r2SCAN meta-GGA gives the (100) surface of La2FeAlO6 (I4/m) (10.8 Å film) (remark: not the ground state) an EA of 4.02 eV.